At the DFT-r2SCAN level, ScHfNi₄ (F-43m, #216) shows a mean Bader basin volume (Sc) of 10.3 Å³, a mean Bader basin volume (Hf) of 14.3 Å³ and a mean Bader basin volume (Ni) of 14.0 Å³. According to DFT-r2SCAN, MgRh₆P₄ (P-6m2, #187) has a mean Bader basin volume (Mg) of 5.8 Å³, a mean Bader basin volume (Rh) of 15.0 Å³ and a mean Bader basin volume (P) of 13.8 Å³. According to r2SCAN+rVV10, gamma-In2S3 (P-3m1) has a mean Bader basin volume (In) of 15.5 Å³ and a mean Bader basin volume (S) of 27.4 Å³. At the r2SCAN+rVV10 level, CaY₆Se₈ (Fm-3m, #225) shows a mean Bader basin volume (Ca) of 13.0 Å³, a mean Bader basin volume (Y) of 15.8 Å³ and a mean Bader basin volume (Se) of 33.5 Å³. At the DFT-r2SCAN level, Bi₃MgZn₂O₈ (P-1, #2) shows a mean Bader basin volume (Bi) of 19.3 Å³, a mean Bader basin volume (Mg) of 4.8 Å³, a mean Bader basin volume (Zn) of 11.2 Å³ and a mean Bader basin volume (O) of 14.8 Å³. According to r2SCAN+rVV10, TlPdH₂Cl₈ (P-1, #2) has a mean Bader basin volume (Tl) of 17.9 Å³, a mean Bader basin volume (Pd) of 13.9 Å³, a mean Bader basin volume (H) of 2.8 Å³ and a mean Bader basin volume (Cl) of 29.4 Å³. According to r2SCAN+rVV10, Ca₄Ni₃Bi₈ (P-4m2, #115) has a mean Bader basin volume (Ca) of 14.7 Å³, a mean Bader basin volume (Ni) of 16.8 Å³ and a mean Bader basin volume (Bi) of 35.7 Å³. At the r2SCAN+rVV10 level, LiTl₂BiBr₆ (P2₁/c, #14) shows a mean Bader basin volume (Li) of 4.0 Å³, a mean Bader basin volume (Tl) of 31.2 Å³, a mean Bader basin volume (Bi) of 21.5 Å³ and a mean Bader basin volume (Br) of 37.0 Å³. At the DFT-r2SCAN level, CaSnSi₄O₁₀ (P4/ncc, #130) shows a mean Bader basin volume (Ca) of 12.8 Å³, a mean Bader basin volume (Sn) of 20.8 Å³, a mean Bader basin volume (Si) of 2.7 Å³ and a mean Bader basin volume (O) of 17.1 Å³. At the DFT-r2SCAN level, Sc₈As₃PS₃ (R-3m, #166) shows a mean Bader basin volume (Sc) of 13.0 Å³, a mean Bader basin volume (As) of 30.0 Å³, a mean Bader basin volume (P) of 26.5 Å³ and a mean Bader basin volume (S) of 26.4 Å³. According to DFT-r2SCAN, MnRhVSe₄ (P1, #1) has a mean Bader basin volume (Mn) of 12.1 Å³, a mean Bader basin volume (Rh) of 15.5 Å³, a mean Bader basin volume (V) of 10.5 Å³ and a mean Bader basin volume (Se) of 25.3 Å³. According to r2SCAN+rVV10, C16H21ClNRu (P-1) has a mean Bader basin volume (N) of 10.6 Å³, a mean Bader basin volume (H) of 6.4 Å³, a mean Bader basin volume (Ru) of 14.6 Å³, a mean Bader basin volume (C) of 9.8 Å³ and a mean Bader basin volume (Cl) of 30.2 Å³. At the DFT-r2SCAN level, V₂W₄Al₃C₃ (C2/c, #15) shows a mean Bader basin volume (V) of 9.8 Å³, a mean Bader basin volume (W) of 17.4 Å³, a mean Bader basin volume (Al) of 11.9 Å³ and a mean Bader basin volume (C) of 9.3 Å³. According to DFT-r2SCAN, Cs₂LiCuH₄ (Fddd, #70) has a mean Bader basin volume (Cs) of 39.7 Å³, a mean Bader basin volume (Li) of 3.6 Å³, a mean Bader basin volume (Cu) of 19.0 Å³ and a mean Bader basin volume (H) of 14.2 Å³. According to DFT-r2SCAN, CoNi₃Si₄ (P2₁/m, #11) has a mean Bader basin volume (Co) of 12.0 Å³, a mean Bader basin volume (Ni) of 12.0 Å³ and a mean Bader basin volume (Si) of 11.6 Å³. At the r2SCAN+rVV10 level, CsPuGeSe3 (P21/m) shows a mean Bader basin volume (Cs) of 37.8 Å³, a mean Bader basin volume (Pu) of 21.5 Å³, a mean Bader basin volume (Ge) of 20.0 Å³ and a mean Bader basin volume (Se) of 37.4 Å³.